DFT results

We ran HSE06 + SOC on electrons in GaGeSe (R-3m) and found that its Seebeck coefficient at 600 K (doping 1e+18 per cm³) is -313 μV/K, its Seebeck coefficient at 600 K (doping 1e+19 per cm³) is -144 μV/K and its Seebeck coefficient at 600 K (doping 1e+20 per cm³) is -110 μV/K.
We ran HSE06 + SOC on p-type conduction in C3 In2 N6 (R-3c, #167) and found that its Seebeck coefficient at 600 K (doping 1e+18 per cm³) is 778 μV/K, its Seebeck coefficient at 600 K (doping 1e+19 per cm³) is 580 μV/K, its Seebeck coefficient at 600 K (doping 1e+20 per cm³) is 381 μV/K and its Seebeck coefficient at 600 K (doping 1e+21 per cm³) is 184 μV/K.
We ran HSE06 + SOC on electrons in Bi2ZnO4 (C2/m) and found that its Seebeck coefficient at 600 K (doping 1e+18 per cm³) is -572 μV/K, its Seebeck coefficient at 600 K (doping 1e+19 per cm³) is -375 μV/K, its Seebeck coefficient at 600 K (doping 1e+20 per cm³) is -186 μV/K and its Seebeck coefficient at 600 K (doping 1e+21 per cm³) is -50 μV/K.
When p-type conduction in Ba2 O5 Sc2 (P4/mmm, #123) is calculated with r²SCAN + SOC, the Seebeck coefficient at 600 K (doping 1e+18 per cm³) is 704 μV/K, the Seebeck coefficient at 600 K (doping 1e+19 per cm³) is 506 μV/K, the Seebeck coefficient at 600 K (doping 1e+20 per cm³) is 312 μV/K and the Seebeck coefficient at 600 K (doping 1e+21 per cm³) is 144 μV/K.